DFT-r2SCAN predicts that VMo$_{2}$ intermetallic [#11] has a DOS within ~0.2 eV of E$_{F}$ of 0.598 states/eV per atom and a total energy with respect to the I4/mmm structure of 37.85 meV atom⁻¹.

MS-PBEl gives the cesium tantalum bromide Cs$_{2}$TaBr$_{6}$ [#164] an E$_{form}$ of -1.33 eV atom⁻¹.

rev-vdW-DF2 gives the indium telluride In$_{2}$Te$_{3}$ [#36] (-0.5% biaxial strain in the (001) plane) a strain energy per atom of 0.315 meV atom⁻¹ and an avg. in-plane stress (+ = tension) of -0.282 GPa.

DFT-PBEsol predicts that Au$_{2}$InBi$_{2}$ intermetallic [#194] has a volume of 25.6 Å3/atom.